[rev-vdW-DF2] CsRbMg2Cl6 (Fm-3m) (remark: doubtful): direction-averaged hole mass m_h (harmonic mean) = 1.316 m0
[r²SCAN] ScRhCu2 (I4/mmm): electrical resistivity at 300 K = 11.9 uOhm cm